Fe5Sn (P-3m1), (10-10) surface, 3.5 Å film
functional: LDA
remark: doubtful
spin polarisation near the Fermi level: -55.31 %

F12MnTa2, neutral missing F atom (site 6 of 6) in a sheet, periodic cell with 30 atoms
functional: PBEsol
net spin moment of the cell: 11 μB
largest spin moment on one atom: 4.334 μB

Ge4IrPt (I4_1/amd, no. 141)
functional: PET-OMAD-S (machine-learned potential)
remark: without LO-TO splitting
highest zone-center phonon frequency: 226 cm⁻¹

La2PdAs (Cmcm)
functional: r2SCAN
volume: 28 Å³ per atom

ordered Ta0.25Nb0.75Ni (I4mm, no. 107)
functional: PBEsol
bulk modulus: 215 GPa

NbPRh (Pnma, no. 62), neutral P-on-Nb antisite, periodic cell with 24 atoms
functional: HSEsol
density of states within about 0.4 eV of the Fermi level: 0.372 states/eV per atom

Sc5As4S (I4/m)
functional: HISS
theoretical band gap: 0.0 eV

B2 IrYb
functional: r2SCAN
remark: doubtful
formation energy: -0.6 eV per atom

Cs2MnSnTe4 (P-1, no. 2), Cu dopant on a Mn site, site fraction 1/4
functional: LDA
theoretical widest gap near the Fermi level: 0.454 eV
theoretical gap between filled and empty levels: 0.033 eV

FeIr4Ru(1 1 0) slab (Pmmm, no. 47), 8.7 Å thick film
functional: PBEsol
work function: 5.5 eV

Ba2In3SnZn4 (P-4m2, no. 115), Li dopant on a Zn site (site 2 of 3), site fraction 1/16
functional: r²SCAN+SOC
density of states within about 0.4 eV of the Fermi level: 0.406 states/eV per atom

GeS2SiY4 (I-4m2, no. 119)
functional: r2SCAN
density of states within about 0.4 eV of the Fermi level: 0.200 states/eV per atom